Within MACE-MPA-0 (machine-learned potential), trigonal Cd2SnPb3Se6 (#164) is found to have a formation enthalpy of -0.52 eV/atom.
tetragonal PdPt4FeAs (#123) was studied in PBEsol, where its formation enthalpy equals -0.21 eV/atom.
rhombohedral ordered In0.75Ga0.25Se0.75S0.25 (#160) was studied in vdW-DF2 (remark: doubtful: it includes the strain energy of another functional's geometry), where its formation enthalpy equals -0.47 eV/atom.
monoclinic RuTeSe (#10) was studied in HSE06 (remark: doubtful: it includes the strain energy of another functional's geometry), where its formation enthalpy equals -0.51 eV/atom.
Within MACE-MPA-0 (machine-learned potential), tetragonal Cu2LuMg (#123) is found to have a formation enthalpy of -0.19 eV/atom.
rhombohedral MgGaInO4 (#160) was studied in PBEsol, where its formation enthalpy equals -2.07 eV/atom.
tetragonal AgSr2LiO4 (#123) was studied in PBEsol, where its formation enthalpy equals -1.90 eV/atom.
orthorhombic Nb3C2N (#71) was studied in PBEsol, where its formation enthalpy equals -0.85 eV/atom.
monoclinic GaK3H2F4 (#12) was studied in PBEsol, where its formation enthalpy equals -1.96 eV/atom.
Ta4WSe10 (R3m) was studied in PET-OMAD-S (machine-learned potential) (remark: doubtful: it includes the strain energy of another functional's geometry), where its formation enthalpy equals -0.78 eV/atom.
Within r2SCAN, Zr4MoGa (P4/mcc) is found to have a formation enthalpy of -0.20 eV/atom.
Within BEEF-vdW, trigonal In2P2SnO8 (#147) is found to have a formation enthalpy of -1.84 eV/atom.
orthorhombic TiBaSb2 (#63) was studied in SCAN+rVV10, where its formation enthalpy equals -0.72 eV/atom.
trigonal MnTa2S2Se4 (#156) was studied in rev-vdW-DF2, where its formation enthalpy equals -0.68 eV/atom.
Within PBEsol, Sc6TeSSe (Cm) is found to have a formation enthalpy of -1.06 eV/atom.
WO3 (P-421m) was studied in r2SCAN (remark: doubtful: it includes the strain energy of another functional's geometry), where its formation enthalpy equals -2.31 eV/atom. When WO3 (P21/c) is measured, the formation enthalpy is -2.173 eV/atom (298 K).